We ran HSE06 on a vanadium-on-B substitution in cubic BN (global-minimum configuration found for each charge state) (remark: it may have changed its form; not checked against measurements) and found that its formation enthalpy change of the defect in charge state -1 with uniaxial loading along [110] to +1% strain, preferred orientation, Fermi energy at the valence-band edge is -350 meV.